First-principles data

DFT (PBEsol) run on Ta₃AlC₂ MAX phase, +2% uniaxial strain along [0001] finished: calculated band-gap energy = 0.00 eV
DFT (PBEsol) run on KCdSb [No. 129], +3% biaxial strain in the (001) plane, other dimensions held finished: calculated band-gap energy = 0.00 eV
vdW-DF-C09 run on Ca₃LaTaAl₃O₁₂ [No. 38], on the lattice of Sr3LaTaAl3O12 finished: calculated band-gap energy = 0.00 eV
HSE06@PBE run on WMoTe₄, two-dimensional crystal, -1.5% uniaxial strain in its plane, at right angles to a shortest lattice vector finished: calculated band-gap energy = 1.64 eV
HSE06@PBE run on AgH₂AlCO₅ [No. 74], on the lattice of NaH2AlCO5 finished: calculated band-gap energy = 4.51 eV
DFT (PBEsol) run on TaNb₄N₅ [No. 187], +1.2% biaxial strain in the (11-20) plane finished: calculated band-gap energy = 0.00 eV
DFT (PBEsol) run on Fe₅Co₂Pt₂Mn [No. 123] finished: calculated band-gap energy = 0.00 eV
RPBE run on Fe₃CoB₄ [No. 6], +3% uniaxial strain along [010], other dimensions held finished: calculated band-gap energy = 0.00 eV